Calculated properties

Ba2SrCaSb2O (Immm, #71) | r2SCAN+rVV10 shifted to the HSE06 gap | calculated onset energy in excess of the band gap Eg: 0.06 eV | direct-transition absorption onset at α = 10 × 10⁴ cm⁻¹: 2.44 eV | direct-transition absorption coefficient α(589 nm): 7.2 per μm | ideal solar cell efficiency η (thickness L = 0.5 μm, direct absorption): 27.3 %
RbCo2SbCl8 (R-3, #148) | r2SCAN+U+rVV10 shifted to the HSE06 gap | direct-transition absorption onset at α = 1 × 10⁴ cm⁻¹: 3.81 eV | calculated onset energy in excess of the band gap Eg: 0.03 eV | direct-transition absorption onset at α = 10 × 10⁴ cm⁻¹: 3.82 eV | direct-transition absorption coefficient α(589 nm): 0.00 per μm | ideal solar cell efficiency η (thickness L = 0.5 μm, direct absorption): 0.2 %
Sr2Pt2GaSn3 (Cm, #8) | DFT-r2SCAN | density of states at the Fermi energy including spin-orbit interaction: 0.35 per eV per atom
Au3GeBi (Imma, #74) | DFT-r2SCAN | imaginary part of the dielectric constant due to interband transitions at 0.5 eV: 43 | imaginary part of the dielectric constant due to interband transitions at 0.75 eV: 39 | imaginary part of the dielectric constant due to interband transitions at 1 eV: 39 | imaginary part of the dielectric constant due to interband transitions at 1.25 eV: 38 | imaginary part of the dielectric constant due to interband transitions at 1.5 eV: 31 | imaginary part of the dielectric constant due to interband transitions at 2 eV: 22